| crystal | space group | system | functional | remark | result |
|---|---|---|---|---|---|
| anatase (TiO<sub>2</sub>) | - | nitrogen replacing oxygen, net magnetization 1 μB (q = +2), 0 μB (q = +1), metastable geometry for q = +1 | HISS | one charge is never the lowest (negative U); it has rearranged away from the named sites | offset ΔQ of the potential energy curve minima for charge states +2 and +1 4.37 amu^½ Å; maximum displacement of any atom between the q = +2 and q = +1 geometries 0.67 Å |
| polar o-ZrO<sub>2</sub> with 6.25% of the cations replaced by Ce | - | film constrained in plane to the (001) net of the polar phase, biaxially strained by +2%, own lowest-energy orientation, alloy modeled by one Zr<sub>30</sub>Ce<sub>2</sub>O<sub>64</sub> SQS | HSE06 on r2SCAN+rVV10 geometries | not checked against measurements | offset of the highest occupied level from that of the polar Pca2_1 film, aligned at the anions -0.01 eV; conduction band minimum relative to that of the polar Pca21 film (aligned at the anions) 0.05 eV |
| clean gold (111) surface | - | ordered monolayer of the alcohol C12H26O (R-OH → RO* + ½ H2, R = dodecyl), packing density 5.49 molecules/nm², 2 per supercell | rev-vdW-DF2 | without the herringbone reconstruction | no. of gauche bonds in tails 0 per cell; avg. no. of bonds to substrate 2 per molecule; average length of the bonds between the molecule's oxygen and surface gold 2.27 Å |
| orthorhombic AlCu<sub>3</sub> | Pmmn | freestanding 0.45 nm (001) film, Al/Cu termination on both sides with the cut 0.77 Å above the next Cu layer, 4 atomic layers, axes chosen so that a is shorter than b | PBEsol on rescaled r2SCAN geometries | not checked against measurements | energy per atom relative to the bulk crystal at 0 K 0.519 eV atom⁻¹; excess energy per unit nominal surface area at 0 K 1.55 J/m^2 |
| wurtzite AlN | P63mc | Hf on Al's site next to a vacancy of N, charge -1, spin 1/2, about C1 symmetry, nucleus: N with 4 Al at 1.87 to 1.96 Å, 3.53 Å from the atom with the most spin, mean of 2 alike | PBEsol on HSE06 geometries | - | ¹⁴N isotropic hyperfine coupling constant 23.3 MHz; axial part b of the ¹⁴N hyperfine interaction (A∥ = a<sub>iso</sub> + 2b) 2.47 MHz; ¹⁴N quadrupole coupling constant e²qQ/h -0.23 MHz; net spin within the atom's Voronoi cell 0.060 electrons |
| zinc blende BP | - | aluminum at an interstitial site, +2 charge state with 1 unpaired e⁻, excluding scattering by free carriers | PBEsol (partly with r2SCAN force constants) + T-matrix and Boltzmann transport | the same calculation in r2SCAN missed its lab check on dopants that give free carriers; leaves out scattering by the defect's spin or reorientation; from a small supercell, whose images affect the defect strongly; sensitive to a small gap between the defect's levels | phononic thermal conductivity at 300 K with 1 × 10¹⁷ defects per cubic centimeter 494 W/m-K; 300 K lattice thermal conductivity at a defect density of 1E18 cm-3 483 W/m-K; 300 K lattice thermal conductivity at a defect density of 1E19 cm-3 405 W/m-K; lattice thermal conductivity at 300 K for a defect concentration of 1 × 10²⁰ cm⁻³ 221 W/m-K; lattice thermal conductivity at 300 K for a defect concentration of 1 × 10²¹ cm⁻³ 90.0 W/m-K |
| amorphous 10:1:1 indium-gallium-zinc oxide | - | O atom (bonded to 3 In and 1 Ga; 2.71 Å from the defect) at an O vacancy holding two H (charge 0; as two H on metals; the missing O was bonded to 3 In and 1 Ga; nearest metals Ga at 1.8 Å, In at 2.3 Å, In at 2.4 Å, In at 2.5 Å and In at 3.6 Å) | r2SCAN | not checked against measurements; a learned potential made the glass; includes a lasting rearrangement of the glass; with the core hole its sign may differ | initial-state contribution to the O 1s binding energy shift from the average over O atoms in the defect-free film 0.01 eV; initial-state chemical shift of the O 1s XPS binding energy from the same atom's defect-free value -0.05 eV |
| shorted capacitor of polar (Pca21) Hf0.5Zr0.5O2 (001) on Ti-ended TiN(111) and under RuAl(110) | - | 8 cation planes thick, ordered alloy, rock-salt TiN and CsCl-type RuAl strained to fit the film, abrupt single-domain model, polarization counted from cubic fluorite, at the top electrode | r2SCAN+rVV10 | this method missed its lab check; includes any change in the interface's bonding | electron barrier with polarization pointing away from the electrode minus that with it pointing toward the electrode -0.33 eV; λ<sub>eff</sub> -0.028 Å |